monoclinic Ga2Al2GeO8 [C2/m]; MACE-MPA-0 (machine-learned potential); lowest optical-branch frequency at the BZ center (negative for an imaginary mode): 142.4 1/cm
monoclinic ordered SnS0.5Te0.5 [Pm], fixed Ge2STe cell; GGA-PBEsol; avg. NN distance r_NN: 2.749 Å; average Sn-site bond length (first coordination sphere): 2.739 Å
SiO2 [P6422], -3.6% biaxial strain in the (11-20) plane; GGA-PBE; average electron effective mass: 0.53 m_e; vs measured: SiO2 (amorphous): electron mass 0.5 m_e (film, tunnelling effective mass, thermally grown thin oxide, Fowler-Nordheim tunnelling)
monoclinic In2GaAl3As6 [Cm], biaxially strained by +1% in the (010) plane; GGA-PBE; average electron effective mass: 0.04 m_e
orthorhombic TaAlB4 [Pmmm]; WC; DOS near E_F (about ±0.2 eV): 0.206 states/eV per atom
monoclinic FeAsS [P21/c], strained +4.5% in shear between [100] and [010]; rSCAN; calculated smallest direct gap: 1.032 eV; vs measured: unstrained FeAsS (P21/c): band gap 0.78 eV
tetragonal BeCdSi2P4 [I-4], at p = 8 GPa; GGA-PBE; lowest optical-branch frequency at the BZ center (negative for an imaginary mode): 92.87 1/cm; mean high-frequency relative permittivity: 10.54; n_avg (long-wavelength limit, mean over directions): 3.247
orthorhombic Mo3ReS8 [Imm2], biaxially strained by +1% in the (010) plane; rev-vdW-DF2; DOS near E_F (about ±0.4 eV): 0.288 states/eV per atom; strain energy per atom: 2.157 meV per atom; average in-plane stress (tensile positive): 2.080 GPa
rhombohedral Al4C3 [R-3m], +3.6% biaxial strain in the (11-20) plane, other dimensions held; WC; m_h* (harmonic average over directions): 0.614 m_e
tetragonal TiWCr2C2 [P4mm], uniaxial strain ∥ [110]: +1.5%; GGA-PBE; DOS near E_F (about ±0.2 eV): 0.601 states/eV per atom
TaCuIrCo [Pmmm]; PET-OMat-S (machine-learned potential); compression modulus: 237 GPa
Mg2GeSiN4 [Pc]; GGA-PBEsol; lattice constant a: 5.086 Å; b-axis length: 5.387 Å; cell length c: 8.275 Å; density: 3.806 g cm⁻³; avg. NN distance r_NN: 1.843 Å; β (conventional cell): 127.8 °